Within rev-vdW-DF2, Cl* on Si-terminated IrSi(011), axes b < a < c, pre-covered by 4.4 PF3*/nm² (1.57 nm² surface supercell) is found to have a shortest Cl–Si bond length between adsorbate and surface of 2.10 angstrom.